DFT results

DFT-r2SCAN gives the (110) surface plane of tetragonal VMn2Zn (P4/mmm) (8.2 Å thick layer) (remark: doubtful) an E_surf of 1.8 J/m².
DFT-r2SCAN predicts that the (010) surface plane of monoclinic Mg2Zn2S3Te (Cm) (10.0 Å thick layer) has an E_surf of 0.4 J/m².
DFT-HSE06 predicts that the (100) surface plane of monoclinic Hf2TiMoSi2 (P2_1/m) (13.8 Å thick layer) (remark: doubtful: it includes the strain energy of another functional's geometry) has an E_surf of 2.6 J/m².
DFT-PBEsol predicts that the (100) surface plane of monoclinic KFeAgF6 (C2) (5.9 Å thick layer) has an E_surf of 0.3 J/m².